Compound; Space group; Case; Functional; Computed band-gap energy [eV]; experiment
(11-20) wurtzite CdO surface; -; 9.1 Å film; DFT (LDA); 0.5; bulk CdO (Fm-3m): optical gap 2.3 eV (direct)
rhombohedral zinc indium manganese sulfide (Zn2In3MnS8); R-3m, No. 166; -; PBEsol+DMFT; 0.0; -